Calculations on a Cd interstitial (Cd$_{i}$) in HgCdTe$_{2}$ (space group P3m1) (in the growth that favours it most) with r²SCAN+rVV10 with HSE06 band edges (remark: further charges may be stable) yield a formation energy in the +2 charge state with the Fermi level at the valence band maximum of 0.48 eV.
With r²SCAN with HSE06 band edges, we obtain for a S interstitial (S$_{i}$) in enargite (Cu$_{3}$AsS$_{4}$) (in the growth that favours it most) (remark: further charges may be stable) a formation energy in the 0 charge state with the Fermi level at the valence band maximum of 2.11 eV and a formation energy in the -1 charge state with the Fermi level at the valence band maximum of 3.36 eV.